alpha-Al2O3 [R-3c], N on O's site next to interstitial Cu, charge +3, spin 3/2, about C1 symmetry / r²SCAN on HSE06 geometries / total net spin on aluminum atoms 0.02 electrons / total net spin on copper atoms 0.91 electrons / total net spin on nitrogen atoms 1.01 electrons / total net spin on oxygen atoms 1.07 electrons
w-aluminum nitride, Ca-on-Al substitution next to a C-on-N substitution, +1 charge state, S = 1/2, symmetry close to Cs / DD-PBE0 on HSE06 geometries (remark: this charge is never the stable one) / total net spin on aluminum atoms 0.00 electrons / total net spin on carbon atoms -0.01 electrons / total net spin on calcium atoms 0.05 electrons / total net spin on nitrogen atoms 0.96 electrons